Computed values

r²SCAN+rVV10 predicts that the reaction Hf* + 4 F* + HCl(g) → Hf vacancy + HfF3Cl(g) + HF(g) at a top Hf atom (originally bonded to 6 F) on ($\bar{1}$11) surface of HfF$_4$ (1.78 nm² cell) (remark: this method missed its lab check on which materials etch) has an overall ΔE per removed atom of 3.14 eV.
ωB97M-V//r²SCAN+rVV10 gives the reaction Zr* + 4 F* + NH3(g) → Zr vacancy + ZrF4(NH3)(g) at a top Zr atom (originally bonded to 6 F; already out on the surface, 6.4 Å from its lattice site) on fluorinated m-ZrO$_2$($\bar{1}$11) with 18.0 F/nm² (in a rebuilt form of the surface, 1.33 nm² cell) (remark: not checked against measurements; the surface has many rebuilt forms, and lower ones may exist; the surface is metastable, as it has a lower form) an overall ΔE per removed atom of 1.49 eV.
rev-vdW-DF2//r²SCAN+rVV10 gives the reaction Hf* + 4 Cl* + 2 NH3(g) → Hf vacancy + HfCl2(NH2)2(g) + 2 HCl(g) at a top Hf atom (originally bonded to 4 O and 3 Cl) on surface-chlorinated monoclinic HfO$_2$($\bar{1}$11) (Cl coverage: 9.2 atoms/nm²) (1.31 nm² cell) (remark: r2SCAN+rVV10 missed its lab check on which materials etch; includes the strain of a crowded layer; may include a rearrangement of the surface) an overall ΔE per removed atom of 2.62 eV.
HSE06-D3(BJ)//r²SCAN+rVV10 predicts that the etch reaction CdF2(s) + 2 CH3OH(g) → Cd(OCH3)2(g) + 2 HF(g) of CdF$_2$ bulk phase in Fm-3m (remark: only r2SCAN+rVV10 has a lab check's verdict) has an overall ΔE per removed atom of 3.76 eV.